Calculated properties

Q: What does r2SCAN+rVV10 give for the reaction O-SiH(NMe2)2* + H2O → O-Si(NMe2)2(OH)* + H2 (co-reactant's ligand exchange; following O-H* + SiH(NMe2)3 → O-SiH(NMe2)2* + HNMe2; the grafted Si is bonded to one O of the surface) on α-cristobalite SiO2(101) with 4.9 single silanols per nm² (1.63 nm² cell)?
A: The Si-O distance at the transition state (a bond that the reaction forms) is 1.80 Å, the H-O distance at the transition state (a bond that the reaction forms) is 1.32 Å, the H-H distance at the transition state (a bond that the reaction forms) is 0.97 Å, the O-H distance at the transition state (a bond that the reaction breaks, shorter of two) is 1.10 Å, the O-H distance at the transition state (a bond that the reaction breaks, longer of two) is 1.21 Å and the Si-H distance at the transition state (a bond that the reaction breaks) is 1.70 Å.